Computed values

crystal & space group & method & result \\
\hline
Pt8Rh & I4/mmm & r²SCAN & average QTAIM atomic volume of Rh 13.3 Å3; average QTAIM atomic volume of Pt 15.5 Å3 \\
La4Pd7Au & P-1 & r²SCAN & average QTAIM atomic volume of La 21.4 Å3; average QTAIM atomic volume of Pd 21.9 Å3; average QTAIM atomic volume of Au 21.8 Å3 \\
BiPd & P63/mmc & r²SCAN & average QTAIM atomic volume of Pd 19.8 Å3; average QTAIM atomic volume of Bi 25.5 Å3 \\
CdCs4Ge2O7 & P-1 & r²SCAN & average QTAIM atomic volume of Cs 36.3 Å3; average QTAIM atomic volume of Cd 21.7 Å3; average QTAIM atomic volume of Ge 8.2 Å3; average QTAIM atomic volume of O 18.3 Å3 \\
CeCaI6 & C2/c & r2SCAN+rVV10 & average QTAIM atomic volume of Ca 14.4 Å3; average QTAIM atomic volume of Ce 20.3 Å3; average QTAIM atomic volume of I 51.5 Å3 \\
hilgardite-type Ca2B5O9Br & - & r²SCAN & average QTAIM atomic volume of Ca 12.9 Å3; average QTAIM atomic volume of B 1.3 Å3; average QTAIM atomic volume of O 14.2 Å3; average QTAIM atomic volume of Br 37.8 Å3 \\
Zr6FeBr14 & Cmce & r2SCAN+rVV10 & average QTAIM atomic volume of Fe 22.1 Å3; average QTAIM atomic volume of Zr 14.0 Å3; average QTAIM atomic volume of Br 34.6 Å3 \\
TiCrPd6 & P4/mmm & r²SCAN & average QTAIM atomic volume of Ti 9.4 Å3; average QTAIM atomic volume of Cr 11.1 Å3; average QTAIM atomic volume of Pd 16.3 Å3 \\
HgCeBa2Se5 & Cmc21 & r2SCAN+rVV10 & average QTAIM atomic volume of Ba 27.1 Å3; average QTAIM atomic volume of Ce 19.8 Å3; average QTAIM atomic volume of Hg 25.5 Å3; average QTAIM atomic volume of Se 33.8 Å3 \\
NiCo2Ge & P4/mmm & r²SCAN & average QTAIM atomic volume of Co 10.7 Å3; average QTAIM atomic volume of Ni 11.2 Å3; average QTAIM atomic volume of Ge 12.9 Å3 \\
TiSi2O6 & C2/c & r²SCAN & average QTAIM atomic volume of Ti 7.0 Å3; average QTAIM atomic volume of Si 2.7 Å3; average QTAIM atomic volume of O 15.3 Å3 \\
Ga2In4Ag & Cc & r²SCAN & average QTAIM atomic volume of Ag 22.6 Å3; average QTAIM atomic volume of In 25.4 Å3; average QTAIM atomic volume of Ga 21.5 Å3 \\
Ni3FeMo6N2 & P21 & r²SCAN & average QTAIM atomic volume of Mo 13.4 Å3; average QTAIM atomic volume of Fe 11.8 Å3; average QTAIM atomic volume of Ni 12.5 Å3; average QTAIM atomic volume of N 8.3 Å3 \\
Pt4Rh7Ru & P-3m1 & r²SCAN & average QTAIM atomic volume of Ru 13.4 Å3; average QTAIM atomic volume of Rh 13.7 Å3; average QTAIM atomic volume of Pt 15.4 Å3 \\
KTlSiS3 & C2/m & r2SCAN+rVV10 & average QTAIM atomic volume of K 22.0 Å3; average QTAIM atomic volume of Tl 30.6 Å3; average QTAIM atomic volume of Si 5.8 Å3; average QTAIM atomic volume of S 33.4 Å3 \\
C18H12CrF6 & P-1 & r2SCAN+rVV10 & average QTAIM atomic volume of Cr 9.3 Å3; average QTAIM atomic volume of C 9.5 Å3; average QTAIM atomic volume of H 6.5 Å3; average QTAIM atomic volume of F 15.4 Å3 \\
ReTm2B6 & Pbam & r²SCAN & average QTAIM atomic volume of Tm 12.5 Å3; average QTAIM atomic volume of Re 15.2 Å3; average QTAIM atomic volume of B 9.0 Å3 \\
SnPt3 & P63/mmc & r²SCAN & average QTAIM atomic volume of Pt 17.2 Å3; average QTAIM atomic volume of Sn 13.6 Å3 \\
C4H2ClN3O2 & Pna21 & r2SCAN+rVV10 & average QTAIM atomic volume of C 8.1 Å3; average QTAIM atomic volume of H 5.1 Å3; average QTAIM atomic volume of O 15.4 Å3; average QTAIM atomic volume of N 12.7 Å3; average QTAIM atomic volume of Cl 27.8 Å3 \\
VB3 & Amm2 & r²SCAN & average QTAIM atomic volume of V 8.1 Å3; average QTAIM atomic volume of B 7.3 Å3 \\
Pd3IrY2Ge4 & P4mm & r²SCAN & average QTAIM atomic volume of Y 15.9 Å3; average QTAIM atomic volume of Ir 23.6 Å3; average QTAIM atomic volume of Pd 20.1 Å3; average QTAIM atomic volume of Ge 16.6 Å3 \\
Zn4Ca3 & Cmcm & r²SCAN & average QTAIM atomic volume of Ca 16.4 Å3; average QTAIM atomic volume of Zn 28.8 Å3 \\
chalcopyrite Ga0.5Al0.5P & - & r²SCAN & average QTAIM atomic volume of Ga 14.7 Å3; average QTAIM atomic volume of Al 6.3 Å3; average QTAIM atomic volume of P 30.3 Å3 \\
GaBa3Sb3 & Pnma & r2SCAN+rVV10 & average QTAIM atomic volume of Ba 30.4 Å3; average QTAIM atomic volume of Ga 22.1 Å3; average QTAIM atomic volume of Sb 49.9 Å3 \\
Ni2MgCa2 & C2/c & r²SCAN & average QTAIM atomic volume of Ca 15.3 Å3; average QTAIM atomic volume of Mg 12.1 Å3; average QTAIM atomic volume of Ni 31.3 Å3 \\
Bi5Pd2Sr4 & P2/m & r2SCAN+rVV10 & average QTAIM atomic volume of Sr 20.8 Å3; average QTAIM atomic volume of Pd 29.1 Å3; average QTAIM atomic volume of Bi 40.6 Å3 \\
KPaTe2 & R-3m & r2SCAN+rVV10 & average QTAIM atomic volume of K 21.9 Å3; average QTAIM atomic volume of Pa 24.9 Å3; average QTAIM atomic volume of Te 47.0 Å3 \\
Pd4AlSb & Pnma & r²SCAN & average QTAIM atomic volume of Pd 18.2 Å3; average QTAIM atomic volume of Al 5.9 Å3; average QTAIM atomic volume of Sb 18.2 Å3 \\
Ta4CrTe4 & Pbam & r2SCAN+rVV10 & average QTAIM atomic volume of Cr 12.8 Å3; average QTAIM atomic volume of Ta 16.1 Å3; average QTAIM atomic volume of Te 39.7 Å3 \\
SnZnO3 & R-3c & r²SCAN & average QTAIM atomic volume of Zn 10.3 Å3; average QTAIM atomic volume of Sn 9.6 Å3; average QTAIM atomic volume of O 12.4 Å3 \\
ZnCu2Ca5 & I4/mcm & r²SCAN & average QTAIM atomic volume of Ca 18.0 Å3; average QTAIM atomic volume of Cu 36.6 Å3; average QTAIM atomic volume of Zn 58.5 Å3 \\
NH4VO3 & Pbcm & r2SCAN+rVV10 & average QTAIM atomic volume of N 14.7 Å3; average QTAIM atomic volume of H 2.4 Å3; average QTAIM atomic volume of V 7.6 Å3; average QTAIM atomic volume of O 16.3 Å3 \\